PtSi in Pnma, no. 62, self-supporting film (orientation (100), thickness 0.84 nm), 12 atomic planes, both surfaces ending in Si 0.96 Å above the adjacent Pt plane as cut; DFT (r2SCAN); electronic density of states at the Fermi energy, N(EF) 0.244 states/(eV atom)
NbAs in I4₁md, no. 109, self-supporting film (orientation (001), thickness 0.59 nm), asymmetric slab of 4 atomic layers, ordered O adlayer (8.3 atoms/nm²) on the Nb-terminated top surface; RPBE on rescaled r2SCAN geometries; density of states at the Fermi energy per conductor atom 0.390 states/(eV atom)
CuAl₂ in I4/mcm, no. 140, freestanding [100]-oriented nanowire, 0.8 nm in diameter,, Al₁₄Cu₇ per period, 21 atoms in total; RPBE on rescaled r2SCAN geometries; electronic density of states at the Fermi energy, N(EF) 0.317 states/(eV atom)
Mo in Im-3m, randomly placed Si atoms on Mo sites, 3.0 per 100 lattice sites; r2SCAN on PBEsol geometries; electronic density of states at the Fermi energy, N(EF) 0.51 states/(eV atom)
amorphous Ir80O20, melt-quenched; LDA on PBEsol geometries (remark: its elements have begun to separate, so it may depend on the cell's size; a learned potential made the glass); Fermi-level density of states 0.95 states/(eV atom)
non-crystalline Rh₆₅B₃₅, amorphized by a melt-quench cycle; LDA on PBEsol geometries (remark: not fully relaxed; a learned potential made the glass); Fermi-level density of states 0.82 states/(eV atom)
Al₃Sc in Pm3̄m, no. 221, self-supporting film (orientation (110), thickness 0.72 nm), 5-atomic-layer slab, Al termination on both surfaces, ordered F overlayer adsorbed on the upper one at a coverage of 4.2 atoms/nm²; PBEsol on rescaled r2SCAN geometries; density of states at the Fermi energy per conductor atom 0.488 states/(eV atom)
TaN in Fm-3m, randomly placed Al atoms on Ta sites, 5.8 per 100 lattice sites, or 12% of the Ta sites; LDA on PBEsol geometries (remark: the perfect host distorts too); electronic density of states at the Fermi energy, N(EF) 0.29 states/(eV atom)